DFT results

3R-NbS2 (space group R3m), sheet, 1 layer by PBEsol -> DOS within ~0.2 eV of EF 0.905 states/eV per atom
C2 Cr1 Ti1 (space group R-3m) by r2SCAN -> DOS within ~0.2 eV of EF 0.453 states/eV per atom, ⟨vF⟩ 3.061 10⁵ m/s
PtCu2Al2 (space group C2/m), (001) surface, 4.5 Å film by PBE (remark: doubtful) -> DOS within ~0.2 eV of EF 0.493 states/eV per atom
1T-titanium(IV) telluride (space group P-3m1) by LDA -> DOS within ~0.2 eV of EF 0.466 states/eV per atom, ⟨vF⟩ 4.617 10⁵ m/s
(101) L10 AuAg surface, slab thickness = 9.6 Å by PBE -> DOS within ~0.2 eV of EF 0.303 states/eV per atom
Nb1 Re1 Si1 (space group P-62m) by PBE -> DOS within ~0.2 eV of EF 0.703 states/eV per atom
(10-10) B35 iron monogermanide surface, slab thickness = 14.3 Å by PBE -> DOS within ~0.2 eV of EF 0.674 states/eV per atom, degree of spin polarisation around EF -33.29 %, largest local spin magnetic moment μ_spin 2.089 μB
HfZr2N3 (space group Immm) by r2SCAN -> DOS within ~0.2 eV of EF 0.311 states/eV per atom
(111) face-centered cubic nickel surface, slab thickness = 6.0 Å by PBEsol -> DOS within ~0.2 eV of EF 1.859 states/eV per atom, degree of spin polarisation around EF -83.07 %, largest local spin magnetic moment μ_spin 0.742 μB
(111) elemental iron surface (space group Fm-3m), slab thickness = 13.8 Å by PBE (remark: doubtful) -> DOS within ~0.2 eV of EF 1.810 states/eV per atom
V (space group Im-3m), (110) surface, 6.4 Å film by WC -> DOS within ~0.2 eV of EF 1.692 states/eV per atom
(010) Ge1 Si1 Ti1 surface (space group Imm2), slab thickness = 5.2 Å by r2SCAN -> DOS within ~0.2 eV of EF 0.681 states/eV per atom
(110) Ru2 Ti1 W1 surface (space group P4/mmm), slab thickness = 12.5 Å by PBE -> DOS within ~0.2 eV of EF 0.856 states/eV per atom
elemental silicon-II by RPBE -> DOS within ~0.2 eV of EF 0.364 states/eV per atom, ⟨vF⟩ 12.43 10⁵ m/s
PtNiGeSi (space group P21/m), (010) surface, 5.3 Å film by r2SCAN+rVV10 -> DOS within ~0.2 eV of EF 0.537 states/eV per atom
(0001) Ta3 Zr2 surface (space group R-3m), slab thickness = 9.8 Å by PBEsol -> DOS within ~0.2 eV of EF 1.462 states/eV per atom
L10 NiZn (space group P4/mmm), (110) surface, 7.7 Å film by WC -> DOS within ~0.2 eV of EF 0.523 states/eV per atom
HfZr2TiN2 (space group Amm2) by PBEsol -> DOS within ~0.2 eV of EF 0.503 states/eV per atom
Co1 Fe1 Pd1 (space group I4mm) by PBEsol -> DOS within ~0.2 eV of EF 0.850 states/eV per atom, ⟨vF⟩ 2.959 10⁵ m/s, degree of spin polarisation around EF -65.45 %, largest local spin magnetic moment μ_spin 2.843 μB
(001) Al9 Nb2 Ta1 surface (space group Immm), slab thickness = 17.2 Å by PBEsol -> DOS within ~0.2 eV of EF 0.345 states/eV per atom
In3 Mg1 (space group I4/mmm) by PBE+D3(BJ) -> DOS within ~0.2 eV of EF 0.432 states/eV per atom, ⟨vF⟩ 12.46 10⁵ m/s
Ru (space group Fm-3m), (111) surface, 10.9 Å film by WC+SOC -> DOS within ~0.2 eV of EF 1.236 states/eV per atom
C1 Nb2 S1 (space group Imm2) by BLYP -> DOS within ~0.2 eV of EF 0.256 states/eV per atom, ⟨vF⟩ 2.953 10⁵ m/s
Hf1 Si2 Ti1 (space group Pmc2_1) by r2SCAN -> DOS within ~0.2 eV of EF 0.257 states/eV per atom